wurtzite AlN (P63mc), S on N's site next to Ti on Al's site, charge +1, spin 1/2, about Cs symmetry, nucleus: Al with 3 N at 1.85 to 1.86 Å and 1 S at 2.21 Å, 3.79 Å from the atom with the most spin, mean of 2 alike by HSE (remark: the isotropic part lacks core polarization) => smallest-magnitude principal value of the ²⁷Al hyperfine tensor 7.36 MHz, intermediate-magnitude principal component of A(²⁷Al) 7.76 MHz, aluminum-27 A-tensor principal value with the largest magnitude 11.3 MHz